First-principles data

r²SCAN+rVV10 gives rhombohedral Cs5InPb8 (#166) a D_calc of 6.79 g cm⁻³, a ΔE vs. competing phases of -8 meV/atom and a cohesive energy per atom of 2.58 eV per atom.